With PBEsol+D3(BJ), we obtain for Be2HgZnSeTe3 (space group Pmm2) (remark: doubtful: it includes the strain energy of another functional's geometry) an enthalpy of mixing ΔH_mix from the Pmm2 end members Hg3ZnSeTe3 and Be3ZnSeTe3 of 20.76 meV per atom.